Simulation summary

Q: What does r²SCAN give for Co5GaMn6 (space group Cmmm) (remark: metallic, and in good metals electrons carry most of the heat)?
A: The K/μ is 1.52, the longitudinal sound velocity vL is 6.04 km/s, the transverse elastic wave velocity vt is 3.57 km/s, the Debye sound velocity vD is 3.96 km/s, the Debye temperature θD is 511 K and the amorphous limit of the lattice thermal conductivity is 1.4 W/(m·K).

Q: What does r²SCAN give for Ge2PdRh3 (space group Pmc2_1)?
A: The spectral width of the hyperbolic regime is 0.00 eV and the absorptive part ε2 of the interband dielectric function averaged from 800 to 2500 nm is 46.

Task: estimate the r²SCAN result for ordered Zn3Ga0.5Al0.5 (space group P4/mmm).
Answer: atomic volume 15.0 Å3/atom

Q: What does r²SCAN give for PdSnTe (space group Pbca)?
A: The bare plasma frequency ωpl is 1.36 eV, the rms Fermi velocity ⟨v_F²⟩^(1/2) is 3.02 ×10⁵ m/s, the electrical resistivity times electron MFP is 97.3 ×10⁻¹⁶ Ω m², the ωp,min is 1.31 eV, the largest principal value of ωp is 1.42 eV and the ρλ along the most favorable axis is 78.4 ×10⁻¹⁶ Ω m².